Calculated properties

crystal  functional  remark  log10 of an upper bound on the high-pressure rate constant in s⁻¹ (200 °C)  log10 of an upper bound on the high-pressure rate constant in s⁻¹ (300 °C)  log10 of an upper bound on the high-pressure rate constant in s⁻¹ (400 °C)
gas-phase reaction ScCp2(OH) → ScCp2 + OH  a collision-limit estimate on PBE0-D3(BJ)  not checked against measurements  -33.8  -24.8  -18.6